First-principles data

At the MVS level, AlInO3 [R3m] (+1.5% strain along [11-20], no Poisson relaxation) shows a calculated band gap of 3.13 eV.
At the PBEsol level, L12 Pt3Mn [Pm-3m] ((111) plane strained biaxially by +2%, remaining dimensions unchanged) shows a calculated band gap of 0.00 eV.
At the PBE0-1/3 level, ordered Mg0.2Zn0.8S0.2Te0.8 [I-4] shows a calculated band gap of 3.62 eV.
At the optB88-vdW level, Sr2SnPbSi [Pm] shows a calculated band gap of 0.00 eV.
At the GW (G₀W₀@r2SCAN) level, ScAsSSe3 [P1] shows a calculated band gap of 1.46 eV.
According to rev-vdW-DF2, SrCaPt2Mg [Imm2] has a calculated band gap of 0.00 eV.
According to HSE06, Ta2AuMg [P4/mmm] has a calculated band gap of 0.00 eV.
According to HSE06, BiAu3S4 [I-42m] has a calculated band gap of 0.00 eV.
According to r2SCAN+D3(BJ), NiO2 [P63mc] (-0.75% biaxial strain in the (0001) plane) has a calculated band gap of 1.38 eV.
According to HSE06, GaIn3YN5 [R3m] has a calculated band gap of 1.22 eV.
At the revTPSS level, Al2SiO [I-42d] shows a calculated band gap of 0.00 eV.
According to GW (G₀W₀@HSE06), CuAgRb2Te2 [P-6m2] has a calculated band gap of 1.60 eV.
According to HSE06, PdSnTe [F-43m] has a calculated band gap of 0.00 eV.
At the DD-PBE0 level, CdSrCs2Cl6 [Fm-3m] (ε_biax = +1.6% in the (110) plane) shows a calculated band gap of 7.31 eV.
At the PBEsol level, WRuP2 [P6_3/mmc] shows a calculated band gap of 0.00 eV.
According to HSEsol, IrRu5Nb2 [Amm2] (in the V2Ru5Ir lattice) has a calculated band gap of 0.00 eV.